Computed values

- RhNiZn2 (Fm-3m), (110) surface, 4.1 Å film: vdW-DF3-opt2 calculated band gap 0.0 eV